Calculated properties

gaseous SrF⁻, anion of: strontium monofluoride; ωB97M-V//ωB97X-D3(BJ); spin degeneracy of the electronic ground state 1
gaseous WHF3; ωB97M-V//PBE0-D3(BJ); ground-spin-state multiplicity 3